Simulation summary

With r2SCAN+rVV10 shifted to the HSE06 gap, we obtain for C14H12ClN5 [P-1] a refractive index in the long-wavelength limit of 1.81, a high-frequency dielectric constant ε_∞ of 3.28, an index of refraction n for 589 nm light of 1.87, a static electronic birefringence of 0.171, a Δn at 589 nm of 0.188 and an Abbe value of 20.